formula & case & method & remark & initial-state O 1s binding-energy shift (relative to its element's mean in the defect-free film) [eV] & initial-state O 1s binding-energy shift (relative to the same atom without the defect) [eV] \\
\hline
amorphous InGaZnO4 of low density (4.75 g/cm³) & O atom (bonded to 1 In and 2 Zn; 3.43 Å from the defect) at an O vacancy (charge 0; the missing O was bonded to 2 In and 1 Zn; nearest metals In at 2.1 Å, In at 2.2 Å, Zn at 2.5 Å, Zn at 2.8 Å and Zn at 3.6 Å) & r2SCAN & not checked against measurements; a learned potential made the glass; with the core hole its sign may differ & -0.14 & 0.30 \\